DFT results

r2SCAN predicts that Mn in dilute solid solution in V3Au2 in I4/mmm (remark: it replaces Au; with a chemical potential of -0.21 eV for the replaced atom) has a dissolution energy from the elemental solute of 0.02 eV.
r²SCAN with HSE06 band edges predicts that O substituting for As in WZ aluminum arsenide has a free-to-bound emission linewidth at 300 K (hole capture in charge state 0) of 0.39 eV.
r²SCAN+rVV10 gives CaAgBi(10-12) in P6_3mc (terminated by half a layer of Ag over Bi) a WF of 3.87 eV.
HSE06 gives Tb on Mg's site in MgCrO4 in Cmcm (remark: further charges may be stable; 4f levels left out) an E(1+/0) - E_VBM of 2.68 eV and an E_CBM - E(1+/0) of 1.11 eV.
r²SCAN with HSE06 band edges gives Zr substituting for Sc in YSc3O6 in P2_1/m (reduced coordinates (0.68, 0.25, 0.01), position 2e) an E(1+/0) - E_VBM of 4.23 eV and an E_CBM - E(1+/0) of 0.04 eV.
r2SCAN predicts that Ni3Sn(PO4)4(001) in Pm (terminated by O over P, O, 2 O and Ni, from the bulk band edges) (remark: The electron affinity lies outside the usual range, so it may be wrong) has a valence band maximum below the vacuum level of 9.62 eV.
r2SCAN predicts that a dilute Ag solute in Au in Fm-3m (remark: it replaces Au) has a dissolution energy from the elemental solute of -0.23 eV, a solution energy referenced to the solute chemical potential at saturation of 0.02 eV, a ΔV on adding the solute of -0.4 Å³ per solute atom and an E_bind of the solute with its most strongly bound neighboring vacancy of -0.04 eV.
r²SCAN+rVV10 predicts that Sc2GeI2 in R-3m has a monolayer electron affinity of 4.41 eV, a layer thickness d (between outermost atomic centres) of 6.71 Å, a lattice strain on going from bulk to free-standing monolayer of 0.0 %, an interlayer d-spacing of the bulk of 10.20 Å and a shortest interlayer contact of 4.20 Å.
r²SCAN+U gives the (10-2) surface of K2Ni(SO4)2·6H2O in P21/c (ending in half a plane of H over half a plane of H and H) an offset of the empty surface band minimum below the bulk CBM of 0.21 eV and a directionally averaged tensile surface stress of 0.4 N/m.
r²SCAN with HSE06 band edges gives S substituting for F in CsSi(P2O7)F in P2_1 (remark: further charges may be stable) a zero-phonon line for hole capture in charge state -1 of 3.86 eV, a Franck–Condon shift for hole capture at charge -1 of 0.95 eV, a mean phonon energy ħω for hole capture at q = -1 of 80 meV, a lower limit on the Huang–Rhys factor for hole capture by a center of charge -1 of 11.9, a classical hole capture barrier (q = -1) of 2.22 eV and an emission maximum assuming radiative hole capture by a center of charge -1 of 2.91 eV.
r2SCAN gives CaNiIn5(100) in P4/mmm (terminated by half a layer of In over CaNiIn2) a WF of 3.95 eV.
r2SCAN predicts that orthorhombic chromium monoboride(010) (terminated by Cr over B) has a specific surface energy of 2.91 J/m².
HSE06 gives an O monovacancy neighboring S substituting for O in monoclinic gallium oxide (remark: S_O–v_O(+6) may not be converged; the host may rearrange around S_O–v_O(+6)) an E(6+/4+) - E_VBM of 0.41 eV and an E_CBM - E(6+/4+) of 3.77 eV.
r2SCAN gives an O monovacancy neighboring N substituting for O in alpha-quartz germanium dioxide in P3_121 (remark: N_O–v_O(+1) has rearranged away from the named sites) a binding energy (N_O^{×} + V_O^{•} -> (N_O-V_O)^{•}, positive means attraction) of 2.64 eV.
When SiC (4H, P63mc) is measured, the defect level below the conduction band is 127 meV (for As, donor, cubic site). HSE06 gives As substituting for Si in zinc blende silicon carbide (remark: further charges may be stable) an E_CBM - E(1+/0) of 0.04 eV.
r²SCAN+rVV10 with HSE06 band edges gives Fe substituting for Mo in 3R-molybdenum diselenide an E(1+/0) - E_VBM of 0.33 eV, an E_CBM - E(1+/0) of 1.08 eV, an E(0/1-) - E_VBM of 0.63 eV, an E_CBM - E(0/1-) of 0.78 eV, an E(1-/2-) - E_VBM of 1.08 eV and an E_CBM - E(1-/2-) of 0.33 eV.
r2SCAN predicts that Dy2Ni2Al(101) in Immm (terminated by half a layer of Al over Dy) has a specific surface energy of 1.62 J/m².
r²SCAN with HSE06 band edges gives FeAl3 (iron trialuminide) in P4_2/mnm a Fermi-level limit for hole doping measured upward from the top of the valence band of -0.32 eV and a depth of the n-type pinning level below EC of -0.69 eV.
r²SCAN+rVV10 predicts that C22H28MnN4O6 in P-1 has an exfoliation energy of 18.2 meV/Å², an energy cost per atom of exfoliating a layer of 32 meV per atom, a monolayer ionization potential of 3.59 eV, a monolayer electron affinity of 1.85 eV and a net magnetic moment of the monolayer of 5 μB per formula unit.
HSE06 predicts that Er on Zn's site in Mg2ZnSe2S in Cmc21 (remark: further charges may be stable; 4f levels left out) has an E(1+/0) - E_VBM of 3.48 eV and an E_CBM - E(1+/0) of 0.05 eV.
r2SCAN predicts that ScFe4Al(110) in F-43m (terminated by half a layer of Fe over ScFe2Al) has a directionally averaged tensile surface stress of 1.3 N/m.
HSE06 predicts that the (11-1) surface of Ag2CO3 in P21/m (ending in Ag over 2 O, from the bulk band edges) has a valence band maximum below the vacuum level of 5.93 eV.
r2SCAN predicts that DyCoSn(101) in Pnma (terminated by DySn over Dy) has a WF of 3.40 eV.
HSE06 predicts that Cs3SmP2S8(101) in P2_1/c (terminated by Cs (out of CsS) over half a layer of S, S, S (out of CsS), S (out of CsS), 2 P (out of CsP2S), CsS (out of CsP2S), Cs (out of CsS), Sm, 2 S, Cs (out of CsS), 2 S, half a layer of S, S, S (out of CsS) and 2 S, from the bulk band edges) (remark: 4f levels left out) has an electron affinity (EA) of 1.88 eV.
HSE06 predicts that Sb_i migration in hexagonal boron nitride (charge state +1, unpaired electrons: 2) has a migration energy in the (0 0 1) plane of 0.01 eV.
As measured, Y2O3 (Ia-3) has an electron affinity of 1.84 eV. r2SCAN predicts that the (100) surface of monoclinic Y2O3 in C2/m (ending in O over Y, from the bulk band edges) has an electron affinity (EA) of 0.98 eV.
r²SCAN with HSE06 band edges predicts that a Te monovacancy in Cu2HfTe3 in C2/m (Wyck. 4i, x/a = 0.42, y/b = 0, z/c = 0.64) has a zero-phonon line for electron capture in charge state +1 of 0.37 eV and a relaxation energy for electron capture in charge state +1 of 0.79 eV.
r²SCAN with HSE06 band edges gives a N monovacancy in beta-silicon nitride (2c site (1/3, 2/3, 0.25)) (remark: further charges may be stable) an E(1+/0) - E_VBM of 2.87 eV, an E_CBM - E(1+/0) of 2.90 eV, an E(0/1-) - E_VBM of 3.34 eV, an E_CBM - E(0/1-) of 2.43 eV, an E(1-/2-) - E_VBM of 5.32 eV and an E_CBM - E(1-/2-) of 0.45 eV.
r2SCAN predicts that the (100) surface of Ca3Ni4Ga4 in I-43m (ending in 3 Ca over 2 Ni) has a WF of 2.96 eV.
r2SCAN predicts that Pt_i migration in orthorhombic yttrium fluoride (charge state 0) has an energy barrier for migration along [0 1 0] of 1.06 eV and an activation barrier for 3D migration (upper bound) of 1.32 eV.
r2SCAN predicts that a neutral N vacancy in NbN in Fm-3m (N-rich) has a formation energy of 0.65 eV.
HSE06 predicts that kesterite Ag2ZnGeS4(112) in I-4 (terminated by S over Ag2ZnGe, from the bulk band edges) has an electron affinity (EA) of 5.37 eV.